First-principles data

KLaSeTe in R3m, No. 160 by BLYP => bulk elastic modulus 25 GPa
Mn₃Pd in P4̄m2, No. 115 by MACE-MPA-0 (machine-learned potential) (remark: doubtful) => θ_D from the mean sound velocity 366.6 K
MgNa₂S₃SeZr in Pm, No. 6 by PBEsol (remark: doubtful) => average high-frequency dielectric constant 7.081, long-wavelength refractive index n_∞ averaged over polarisation directions 2.661
Ca₄SeTe₃ in Cmmm, No. 65 by HSE06 => computed lowest direct band-gap energy E_dir 2.218 eV
IrRe₃ in Pm3̄m, No. 221 by SOGGA => E_form -0.1 eV/atom
GeSc₂Te in I4̄2d, No. 122 by PBEsol (remark: doubtful) => conduction-band effective mass 1.10 m0
C₆H₁₈AlCl₃N₂ in Pnma, No. 62, +2% strain applied along the [100] axis by r2SCAN+D4 (remark: doubtful) => hole effective mass (harmonic mean over directions) 3.170 m0
Al₅Ru₃Ti in Imm2, No. 44 by MS2 => DOS near E_F (about ±0.2 eV) 0.422 states/eV per atom
AuCu4In3 in P3m1 by r2SCAN => volume per atom 17 Å^3/atom
Li₂O₆SiW in R3̄, No. 148, ordered R3̄ structure with 100% unlike-atom pairs by PBEsol0 => computed energy gap 5.0 eV
HfMo₂O₈Ta in C2/m, No. 12 by r2SCAN => volume per atom 12 Å^3/atom
Br₃Y in R3̄, No. 148 by HSE06+D3 => lattice parameter a 7.140 angstrom, unit-cell parameter c 19.79 angstrom, mass per unit volume 3.748 g/cc, nearest-neighbor distance averaged over all atoms 2.794 angstrom; vs experimental value: a = 7.072, c = 19.15 Å (BiI3 type), density 3.95 g/cm³ (FeCl3 type)
C₁₂H₁₄N₄O₆Hg in P1̄, No. 2, in the C₁₂H₁₄N₄O₆Zn lattice by GW (G0W0 from HSE06) => computed energy gap 5.2 eV
Heusler Co₂GeMn, -1.6% isotropic strain within the (001) plane by PBEsol => volume per atom 11 Å^3/atom
CdSeTe₄Zn₄ in Cm, No. 8 by r2SCAN => E_form -0.6 eV/atom
Ge₂NiZr in P4/nmm, No. 129 by r2SCAN => mass per unit volume 7.588 g/cc, nearest-neighbor distance averaged over all atoms 2.560 angstrom, lattice parameter a 3.797 angstrom, unit-cell parameter c 8.963 angstrom, ⟨d⟩ from the Ni site to its 8 NNs 2.524 angstrom
PSeYZn in R3̄m, No. 166 by PBE0 => computed lowest direct band-gap energy E_dir 2.340 eV
RbMg4Bi3 in P4/mmm by DD-RSH-CAM => computed energy gap 1.0 eV
C₆H₄FNO in P2₁, No. 4 by r2SCAN+D3(BJ) => mass per unit volume 1.604 g/cc, nearest-neighbor distance averaged over all atoms 1.167 angstrom, lattice parameter a 8.070 angstrom, lattice parameter b 3.766 angstrom, unit-cell parameter c 8.555 angstrom, lattice parameter β (conventional cell) 95.07 degrees
BiO₄Sc in Cmmm, No. 65 by LDA => shear sound speed (polycrystalline) 3.292 km/s, θ_D from the mean sound velocity 472.3 K
C7H7FO4 in P-1 by rVV10 => polycrystalline shear modulus in the Voigt-Reuss-Hill approximation 5.25 GPa, Young's modulus (Voigt–Reuss–Hill average) 13.67 GPa, Poisson's ratio (Voigt–Reuss–Hill average) 0.302
As₂In₄NSb in R3m, No. 160, -1% strain applied along the [0001] axis by r2SCAN => DOS near E_F (about ±0.2 eV) 0.110 states/eV per atom, strain energy E_s 0.871 meV per atom, uniaxial stress σ (positive in tension) -0.960 GPa
Na₂S₃U in C2/m, No. 12 by PBEsol+U => computed energy gap 0.0 eV
Au₂Se₄SnSr in I222, No. 23, P = 2 GPa by r2SCAN => computed energy gap 0.8 eV